| compound | theory | result |
|---|---|---|
| CHC(CH)N/CoSi$_{2}$(110) with mixed Co/Si termination | rev-vdW-DF2 | shortest bond from adsorbate C to surface Si 1.87 Å; shortest bond from adsorbate C to surface Co 2.03 Å; shortest bond from adsorbate N to surface Si 1.83 Å; C-H bond length within the adsorbate 1.10 Å; C-C bond length within the adsorbate 1.49 Å; C-N bond length within the adsorbate 1.33 Å |
| cyclo[CH$_{2}$CH$_{2}$CH$_{2}$CH$_{2}$CH$_{2}$CH]/C54-TiSi$_{2}$(131), Si/Ti termination, axes a < b < c | rev-vdW-DF2 | shortest bond from adsorbate C to surface Si 1.97 Å; shortest bond from adsorbate C to surface Ti 2.53 Å; shortest bond from adsorbate H to surface Ti 2.13 Å; longest C-C bond length within the adsorbate 1.54 Å |